With r²SCAN with HSE06 band edges, we obtain for a Se<sub>O</sub> center in rhombohedral BaTiO<sub>3</sub> (R3m, No. 160) (remark: a further charge may be stable) a maximum stable charge state of 4 e and a lowest value of q among the stable charge states of 0.00 e.

Calculations on an Ar<sub>i</sub> center in Al<sub>7</sub>BN<sub>8</sub> (Cm, No. 8) (ordered alloy) with DD-RSH-CAM (remark: the carriers may be the host's own; a lower state may be missing; this method missed its lab check) yield a maximum stable charge state of 4 e and a lowest value of q among the stable charge states of -2 e.

Calculations on an Ag<sub>i</sub> center in rhombohedral Bi<sub>2</sub>Te<sub>3</sub> (R-3m, No. 166) with r²SCAN+rVV10 with HSE06 band edges (remark: a lower state may be missing; this method missed its lab check) yield a maximum stable charge state of 1 e and a lowest value of q among the stable charge states of 0.00 e.

Calculations on Cu on In's site in zinc-blende InP (F-43m) with DD-RSH-CAM (remark: a further charge may be stable; this method missed its lab check) yield a maximum stable charge state of 0.00 e.

Calculations on a vanadium substitutional on Al in ordered Sc<sub>0.125</sub>Al<sub>0.875</sub>N (Cm, No. 8) (ordered compound, not a random alloy, Wyckoff site 2a, 4 × N at d<sub>avg</sub> = 1.91 Å) with DD-RSH-CAM (remark: this method missed its lab check) yield a maximum stable charge state of 2 e.

With r²SCAN+rVV10 with HSE06 band edges, we obtain for Zn on Al's site in Al2SbAs (P-4m2) (an ordered alloy) (remark: this method missed its lab check) a maximum stable charge state of 0.00 e and a lowest value of q among the stable charge states of -1 e.

Calculations on interstitial K in zinc-blende CdTe (F-43m) with HSE06 hybrid DFT (remark: a lower state may be missing; this method missed its lab check) yield a maximum stable charge state of 1 e and a lowest value of q among the stable charge states of 0.00 e.

Calculations on Cu on La's site in hexagonal La2O3 (P-3m1) with HSE06 hybrid DFT (remark: the carriers may be the host's own; a charge may not be stable; a further charge may be stable; this method missed its lab check) yield a maximum stable charge state of 4 e.

Calculations on a Re<sub>Cd</sub> center in zinc-blende CdS with r²SCAN with HSE06 band edges yield a maximum stable charge state of 3 e and a lowest value of q among the stable charge states of 0.00 e.

Calculations on a Li<sub>i</sub> center in ordered ZnSe<sub>0.25</sub>S<sub>0.75</sub> (P-43m, No. 215) (ordered alloy) with r²SCAN with HSE06 band edges (remark: a lower state may be missing) yield a maximum stable charge state of 1 e and a lowest value of q among the stable charge states of 0.00 e.

Calculations on a C<sub>Hf</sub> center in ordered Hf<sub>0.5</sub>Zr<sub>0.5</sub>O<sub>2</sub> (P2<sub>1</sub>, No. 4) (ordered alloy) with HSE06 hybrid DFT (remark: a further charge may be stable; the carriers may be the host's own; a charge may not be stable) yield a maximum stable charge state of 3 e.

With r²SCAN with HSE06 band edges, we obtain for an Er<sub>Al</sub> center in α-AlF<sub>3</sub> a maximum stable charge state of 1 e and a lowest value of q among the stable charge states of 0.00 e.